Calculated properties

r²SCAN+U predicts that Tl2NpI2Cl4 in I4/mmm has a magnitude of the spin contribution to the neptunium magnetic moment in the presence of SOC of 2.74 μ_B. r²SCAN+rVV10 predicts that GaEuRbTe$_{3}$ in Cmcm has a magnitude of the spin contribution to the europium magnetic moment in the presence of SOC of 6.78 μ_B. DFT (r2SCAN) predicts that Pt$_{4}$FeSr$_{2}$Ge$_{3}$ in P$\bar{4}$m2 has a magnitude of the spin contribution to the iron magnetic moment in the presence of SOC of 3.24 μ_B. DFT (r2SCAN) predicts that ZnPt$_{2}$Pd$_{9}$ in P4/mmm has a magnitude of the spin contribution to the palladium magnetic moment in the presence of SOC of 0.15 μ_B, a magnitude of the spin contribution to the platinum magnetic moment in the presence of SOC of 0.18 μ_B and a total spin moment (SOC included) of 1.64 μB per formula unit. DFT (r2SCAN) predicts that Ni12Pt3Cu in P4/mmm has a magnitude of the spin contribution to the platinum magnetic moment in the presence of SOC of 0.38 μ_B and a total spin moment (SOC included) of 10.67 μB per formula unit. DFT (r2SCAN) predicts that RhCaTeO$_{6}$ in P$\bar{3}$1c has a magnitude of the spin contribution to the rhodium magnetic moment in the presence of SOC of 0.50 μ_B and a total spin moment (SOC included) of 0.99 μB per formula unit. r²SCAN+rVV10 predicts that Cs4PaO5 in I4 has a magnitude of the spin contribution to the oxygen magnetic moment in the presence of SOC of 0.16 μ_B and a total spin moment (SOC included) of 1.00 μB per formula unit. r²SCAN+rVV10 predicts that RuTlBr$_{6}$ in C2/m has a magnitude of the spin contribution to the ruthenium magnetic moment in the presence of SOC of 0.73 μ_B. DFT (r2SCAN) predicts that PdHg$_{2}$Na$_{3}$O$_{6}$ in C2/m has a magnitude of the spin contribution to the oxygen magnetic moment in the presence of SOC of 0.14 μ_B. r²SCAN+U+rVV10 predicts that TiAtCl2 in Amm2 has a magnitude of the spin contribution to the titanium magnetic moment in the presence of SOC of 0.78 μ_B. DFT (r2SCAN) predicts that PtNi$_{2}$ in P1 has a magnitude of the spin contribution to the platinum magnetic moment in the presence of SOC of 0.30 μ_B and a total spin moment (SOC included) of 1.92 μB per formula unit. r²SCAN+U gives SnCu$_{3}$Cs$_{2}$F$_{12}$ in R$\bar{3}$m a magnitude of the spin contribution to the copper magnetic moment in the presence of SOC of 0.80 μ_B. DFT (r2SCAN) predicts that InEu$_{2}$SbO$_{7}$ in Imma has a magnitude of the spin contribution to the europium magnetic moment in the presence of SOC of 5.95 μ_B and a total spin moment (SOC included) of 11.95 μB per formula unit. r²SCAN+U predicts that Cu4W3MoO16 in P1 has a magnitude of the spin contribution to the copper magnetic moment in the presence of SOC of 0.73 μ_B. r²SCAN+U+rVV10 gives CoHgTlCl$_{5}$ in C2/c a magnitude of the spin contribution to the cobalt magnetic moment in the presence of SOC of 2.58 μ_B. DFT (r2SCAN) predicts that Pt$_{6}$NiMn in P4/mmm has a magnitude of the spin contribution to the manganese magnetic moment in the presence of SOC of 4.06 μ_B and a magnitude of the spin contribution to the nickel magnetic moment in the presence of SOC of 0.93 μ_B.